Zr6FeZn2 (space group P-62m), (11-20) surface, ending in 2 Zr over FeZn2 and, on the other side, ending in Zr over 2 Zr; r2SCAN; mean surface energy 1.57 J/m²; mean tensile surface stress averaged over directions 0.9 N/m
tetragonal iron hemiboride, (100)-oriented surface, outermost layer B, subsurface Fe and, on the other side, outermost layer Fe, subsurface Fe; r2SCAN; mean surface energy 3.25 J/m²; mean tensile surface stress averaged over directions 3.4 N/m
Fe14CoAl (space group Cmmm), (111)-oriented surface, outermost layer Fe7Al, subsurface Fe7Co and, on the other side, outermost layer Fe7Co, subsurface Fe7Al; r2SCAN; mean surface energy 2.48 J/m²; mean tensile surface stress averaged over directions 1.7 N/m
CsNi2F6 (space group Fd-3m), (111)-oriented surface, outermost layer 3 F, subsurface 3 Ni and, on the other side, outermost layer 3 F, subsurface Cs; r2SCAN; mean surface energy 0.54 J/m²; mean tensile surface stress averaged over directions 0.5 N/m
ZrMn4Al8 (space group I4/mmm), (101)-oriented surface, outermost layer half a plane of Al, subsurface Al and Mn2Al2 and, on the other side, outermost layer half a plane of Al, subsurface ZrMn2Al2; r2SCAN; mean surface energy 1.71 J/m²; mean tensile surface stress averaged over directions 0.2 N/m
Ca10V3O12(PO4)3F2 (space group P-6), (0001)-oriented surface, outermost layer half a plane of Ca, subsurface 3 O and, on the other side, outermost layer half a plane of Ca, subsurface 3 O and Ca3V3O6F; r2SCAN; mean surface energy 0.72 J/m²; filled surface states above valence top 0.17 eV; mean tensile surface stress averaged over directions 1.1 N/m
Y6GaBi2 (space group P-62m), (11-20)-oriented surface, outermost layer Y, subsurface 2 Y and, on the other side, outermost layer 2 Y, subsurface GaBi2; r2SCAN+rVV10; mean surface energy 1.08 J/m²; mean tensile surface stress averaged over directions 0.9 N/m
Heusler Ni2TaAl, (111)-oriented surface, outermost layer Al, subsurface Ni and, on the other side, outermost layer Ni, subsurface Ta; r2SCAN; mean surface energy 2.48 J/m²; mean tensile surface stress averaged over directions 0.8 N/m